crystal; space group; system; theory; remark; result
InGaZnO4; P2/m, No. 10; defect pair of a N-for-O substitution and a Li-for-Zn substitution, Ga and Zn arranged in rows, defect charge -1, total spin 1/2, O position surrounded by 2 Ga and 2 Zn at an average distance of 2.03 Å, approximate point group Cs; PBEsol on HSE06 geometries; -; "total spin population on the Ga atoms -0.01 electrons; total spin population on the In atoms 0.00 electrons; total spin population on the Li atoms 0.01 electrons; total spin population on the N atoms 0.80 electrons; total spin population on the O atoms 0.19 electrons; total spin population on the Zn atoms 0.01 electrons"
P-doped Ge (Fd-3m, 3.12 at.% substitutional P, 1.4×10²¹ cm⁻³); -; non-SOC calculation, ordered array of neutral impurities, host at its undoped r2SCAN lattice constants, conduction band edge defined at L; r²SCAN; the same calculation in HSE06 missed its lab check; "optical bandgap increase with EF raised rigidly in the undoped host bands to give the same electron count 0.639 eV; rigid-band electron optical effective mass of the undoped host at equal carrier density 0.202 m₀; bare plasma frequency ωp of the pristine host under rigid-band n-type doping to the same carrier density 3.05 eV"
Zn in place of one Si atom 0.4 Å below the Si-terminated TaSi2(10-12) surface; -; -; rev-vdW-DF2; this method missed its lab check on pure metals; "E_sub (Zn replacing Si, solid Zn and Si as references) 0.63 eV; energy of the impurity at this site relative to the same kind of site 4.2 Å deep (negative means more stable here) -0.38 eV"
reaction Rh(C2H4)2(Cp)* → Rh(C2H4)(Cp)* + C2H4* on Rh(111) precovered with 1.3 (Cp) per nm²; -; slab area 1.57 × 10⁻¹⁴ cm² per cell; RPBE//rev-vdW-DF2; any barrier to entering the layer is left out; transition-state energy relative to the gas-phase reactant 1.54 eV
TiN; Fm-3m, No. 225; interstitial Cl atom, kick-out configuration with Cl on the N site, in equilibrium with 1 bar Cl2, provided no compound precipitates; RPBE on rescaled r2SCAN geometries; "not checked against measurements; the small cell strains the interstitial, raising its energy"; "log10 of the chlorine solubility (atoms per host atom) at 100 °C -115.5; log10 of the chlorine solubility (atoms per host atom) at 400 °C -65.8; log10 of the chlorine solubility (atoms per host atom) at 800 °C -42.7"
gaseous WOCl2; -; name: dichlorooxotungsten; PBE0-D3(BJ)//ωB97X-D3(BJ); "the singlet is spin-contaminated, so the true gap may differ much; a ground state's spin is unsure"; E(singlet) − E(triplet) 0.13 eV
native copper oxide modeled as Cu2O(100) with 5.6 bridging OH nm⁻²; -; reaction Mo(C6H6)2 → Mo(C6H6)* + C6H6, 1.43 nm² of surface per supercell; optB88-vdW//r2SCAN+rVV10; "r2SCAN+rVV10 missed its lab check on barriers; a higher saddle may lie on the way; a lower path may exist; a structure isn't fully relaxed; an unconfirmed saddle; its electronic state is in doubt"; ΔE‡ relative to the separated reactants 0.62 eV
substrate-free Hf0.5Zr0.5O2 film with a thickness of 4 cation layers, cut parallel to the (001) plane of the polar Pca21 crystal; -; each surface loses 2 O per 26 Å² cell and gains 2 F per atom lost, polar direction c, Hf and Zr ordered in alternate layers, face polarities refer to the film as cut; r2SCAN+rVV10; "not checked against measurements; the film left that phase as it relaxed, and what it became depends on the search"; "relative change in interlayer spacing from the bulk value for cation layers 1 and 2 (layer 1 at the positive face of the polarisation) 11.3 %; relative change in interlayer spacing from the bulk value for cation layers 2 and 3 (layer 1 at the positive face of the polarisation) -7.8 %; relative change in interlayer spacing from the bulk value for cation layers 3 and 4 (layer 1 at the positive face of the polarisation) 11.3 %"
BeTe; F-43m, No. 216; (111) extrinsic stacking fault; r²SCAN; -; "normal displacement across the fault (positive for expansion) 0.039 Å; −eΔφ across the fault, going toward the cation face (φ = electrostatic potential) -0.042 eV"
decomposition CHNH* → CNH* + H* over MnP-structured RhSi (011), Si termination, axes b < a < c; -; -; harmonic transition-state theory on optB88-vdW//rev-vdW-DF2; the same calculation in rev-vdW-DF2 missed its lab check on barriers; "log10 kf(200 °C) in s⁻¹ 1.3; log10 kf(300 °C) in s⁻¹ 3.4; log10 kf(400 °C) in s⁻¹ 4.9; log10 of the reverse rate constant in s⁻¹ at 300 °C, per site at unit coverages 7.7"
reaction Co(CO)3(NO)(g) + 9/4 SiH3Cl(g) → CoSi2(s) + 1/4 SiCl2(g) + 3 CO(g) + 7/4 HCl(g) + NH3(g) + H2O(g); -; -; optB88-vdW//rev-vdW-DF2; this method missed its lab check, putting depositions too far uphill; "reaction energy (electronic) -0.10 eV; Gibbs free energy of reaction at 200 °C and 1 bar partial pressure of each gas -2.19 eV; Gibbs free energy of reaction at 300 °C and 1 bar partial pressure of each gas -2.66 eV; Gibbs free energy of reaction at 400 °C and 1 bar partial pressure of each gas -3.12 eV"
gas-phase reaction B(OEt)3 + H2S → B(OEt)2(SH) + EtOH; -; -; CCSD(T)//PBE0-D3(BJ); not checked against measurements; 298 K reaction enthalpy 71.6 kJ mol⁻¹
silver–platinum neutral-atom pair in isolation; -; energetically lowest electronic state obtained; scalar-relativistic r2SCAN; -; "energy difference ΔE between the second-lowest and lowest electronic configurations found at a separation of 1.8 Å 0.37 eV; energy difference ΔE between the second-lowest and lowest electronic configurations found at a separation of 2 Å 0.21 eV; energy difference ΔE between the second-lowest and lowest electronic configurations found at a separation of 2.2 Å 0.06 eV; energy difference ΔE between the second-lowest and lowest electronic configurations found at a separation of 2.4 Å 0.09 eV"
orthorhombic antipolar HfO2 (space group No. 61, Pbca) containing tin on 18.8% of its cation sites; -; fully relaxed, single Hf26Sn6O64 SQS; r2SCAN+rVV10; not checked against measurements; "pseudocubic short-axis length 4.991 Å; bpc (apc ≤ bpc ≤ cpc) 5.048 Å; long-axis lattice parameter of the pseudocubic cell 5.212 Å"
a 5-atom Sb cluster on monolayer h-BN; -; lowest form found, unreacted with the surface; r2SCAN+rVV10; this method missed its lab check; "cluster binding energy per atom vs. separated adatoms on the surface (positive = bound) 2.07 eV; binding energy of one atom to the rest of the adsorbed cluster, relative to an isolated adatom (positive if bound) 1.45 eV; average energy per atom needed to remove all atoms of the cluster from the surface to vacuum as free atoms 2.23 eV; fragmentation energy into adsorbed clusters of 3 and 2 atoms 2.34 eV"
amorphous SiO2 surface with an OH density of 4.1 nm⁻²; -; "reaction Mo(cht)(CO)3 → Mo(cht)(CO)2* + CO (Mo(cht)(CO)3 = tricarbonyl(cycloheptatriene)molybdenum) at a full inhibitor layer of bis(dimethylamino)dimethylsilane (bound by SiMe2(NMe2)2 + H* → SiC4H12N* + C2H7N; 2.1 per nm²), at a gas pressure of 10 Pa, in a 1.45 nm² simulation cell"; transition-state theory on ωB97M-V//r2SCAN+rVV10; "not checked against measurements; an unconfirmed saddle; one patch of a glass that a learned potential made; other bonds change too; the slab has a lower form; with estimated vibrations"; log10(k/s⁻¹) from the adsorbed state at 250 °C -7.8
clean Cu(111); -; "reaction Ru(EtCp)2 → Ru(EtCp)* + EtCp* (Ru(EtCp)2 = bis(ethylcyclopentadienyl)ruthenium) at a full inhibitor layer of butylphosphonic acid (bound by BuPO3H2 → PC4H10O3* + ½ H2; 5.4 per nm²), less one molecule per cell,, at a gas pressure of 10 Pa, in a 1.48 nm² simulation cell"; transition-state theory on rev-vdW-DF2//r2SCAN+rVV10; "not checked against measurements; a surface atom is drawn up, over an unknown barrier; from a constrained structure, not a true saddle; the inhibitors move aside, over an unknown barrier; the reference layer relaxed to a lower form; with estimated vibrations"; log10(k/s⁻¹) from the adsorbed state at 250 °C -22.8
F atom transfer from adsorbed SiHF to the Si-terminated (112) surface of tetragonal MoSi2, leaving SiH*; -; -; r2SCAN+rVV10//rev-vdW-DF2; "not checked against measurements; the surface itself rearranges"; surface reaction energy ΔE, each adsorbate in its own cell -0.40 eV
added oxygen atom in amorphous Ru50Ta50; -; in one cell, at the highest saddle of the easiest endless path, with nearby atoms Ta 2.00, Ta 2.04, Ru 2.10 Å away, without zero-point energy; r²SCAN; "not checked against measurements; for H in metallic glasses such barriers are mostly above the measured ones; a learned potential made the glass"; "Ea per atom for permeation from triplet O2(g) -1.73 eV; Ea,diff 1.75 eV"
unsupported 6-cation-layer ZrO2 (100) slab cleaved from the monoclinic P21/c phase; -; pristine surfaces, ε_biaxial = -1.5%; r2SCAN+rVV10; not checked against measurements; "average metal–oxygen bond distance for surface O bonded to 2 cations 1.98 Å; avg. Bader charge of surface O (CN = 2) -1.22 e; average metal–oxygen bond distance for surface O bonded to 4 cations 2.23 Å; avg. Bader charge of surface O (CN = 4) -1.38 e"
TiSnSb; Fddd, No. 70; r2SCAN-optimized geometry with lattice parameters a < b < c; LAK + Boltzmann transport with a constant mean free path; "the same calculation in r2SCAN missed its lab check; the mean Hall coefficient's sign depends on the scattering that is assumed"; "ordinary low-field Hall coefficient RH for B ∥ a at 295 K (negative for electrons) 4.82 ×10⁻¹⁰ m³/C; ordinary RH (B ∥ b, B → 0, 295 K) -1.23 ×10⁻¹⁰ m³/C; ordinary Hall resistivity per unit field ρH/B at 295 K for weak B along c (negative for electron-like conduction) 2.86 ×10⁻¹⁰ m³/C; orientationally averaged weak-field ordinary Hall coefficient at 295 K 2.15 ×10⁻¹⁰ m³/C"
Al0.67Sc0.33N (wurtzite), B content 8.33% of cation sites; -; no applied stress, one quasirandom Al28Sc16B4N48 supercell, single-domain homogeneous reversal by way of the h-BN-type structure; DFT-LDA; not checked against measurements; "ΔEsw (switching barrier) 81.0 meV per formula unit; energy of the switched state relative to the initial state, with the dopant sites unchanged 19.5 meV per formula unit"
OH-terminated amorphous TiO2 (4.1 groups/nm²) with Mo(CO)5* from Mo(CO)6 adsorption (CO given off as the byproduct); -; H2 adsorbed, at a gas pressure of 10 Pa, in a 1.46 nm² simulation cell; transition-state theory on rev-vdW-DF2//r2SCAN+rVV10; "not checked against measurements; one patch of a glass that a learned potential made"; log10 θ_mol,eq (fractional, non-reactive) at 250 °C -7.5
the gas-phase dissociation ZrCl(NH2) → ZrCl + NH2; -; -; B2GP-PLYP-D3(BJ)//ωB97X-D3(BJ); "not checked against measurements; a ground state's spin is unsure"; BDE at 0 K 4.54 eV
reaction star-C4* → CCC* + C* on Si-terminated PtSi(011) (axes b < a < c); -; star-C4: three bare carbon atoms around a fourth; harmonic transition-state theory on optB88-vdW//rev-vdW-DF2; "the same calculation in rev-vdW-DF2 missed its lab check on barriers; the surface itself rearranges"; "log10 kf(200 °C) in s⁻¹ 7.1; log10 kf(300 °C) in s⁻¹ 8.3; log10 kf(400 °C) in s⁻¹ 9.0; log10 of the reverse rate constant in s⁻¹ at 300 °C, per site at unit coverages 1.8"
an adlayer of AlF on Al/Ni-terminated NiAl(110); -; 0.94 nm² cell; RPBE//rev-vdW-DF2; not checked against measurements; "average adsorption energy per adsorbate at a coverage of 1.1 nm⁻² (negative if bound) -1.91 eV; average adsorption energy per adsorbate at a coverage of 8.5 nm⁻² (negative if bound) -2.04 eV; average adsorption energy per adsorbate at a coverage of 9.6 nm⁻² (negative if bound) -2.00 eV; average adsorption energy per adsorbate at a coverage of 10.7 nm⁻² (negative if bound) -1.96 eV"
V_In + H near the interface of a-Al2O3 on a-In3GaZn2O8; -; 2.3 Å deep in a-In3GaZn2O8, measured from interface 1; r²SCAN; "one site in one model; includes a wider rearrangement of the stack; not checked against measurements"; dissociation energy for release of a free H atom, defect charge q = -1 in both initial and final states 4.05 eV
AlN (wurtzite), Lu content 8.33% of cation sites; -; (0001) film, εxx = εyy = +2%, single SQS cell (Al44Lu4N48); r2SCAN+rVV10; not checked against measurements; "lattice parameter a 3.220 Å; c 4.935 Å"
gaseous Ru(C2H4); -; name: (ethylene)ruthenium; ωB97M-V//ωB97X-D3(BJ); -; "Ru 4d character of the orbital vacated on vertical ionization 97 %; r_rms (ionized orbital, vertical ionization) 1.1 Å"
AlN (wurtzite), In content 33.3% of cation sites; -; fully relaxed, single Al32In16N48 SQS; GGA-PBEsol; -; "ε⊥^S (static, E ⊥ c) 9.70; εzz (static, z ∥ c) at constant strain 11.14"
magnesium–osmium neutral-atom pair in isolation; -; lowest state found, classical two-body scattering using the repulsive portion of V(R), COM collision energy; scalar-relativistic Hartree-Fock; not checked against measurements; "σMT(E = 100 eV) 3.86 Å²; σMT(E = 300 eV) 2.31 Å²; σMT(E = 1000 eV) 1.18 Å²; σMT(E = 3000 eV) 0.593 Å²"
amorphous SiO2 between W(110) electrodes with 1.8 more O per nm²; -; model's 2 W atoms bonded to ten W and one Si in the electrode in a stack; PBEsol on r2SCAN geometries; "atoms' shifts narrowly missed their lab check; one small model of the interface; the stack has a lower, rebuilt form"; "mean initial-state W 4f binding energy shift relative to the electrode-interior average -0.44 eV; lowest W 4f binding energy shift in the initial-state approximation, relative to the average binding energy in the electrode interior -0.44 eV; highest tungsten 4f core-level binding-energy shift (initial state) from the average over the interior of the electrode -0.44 eV"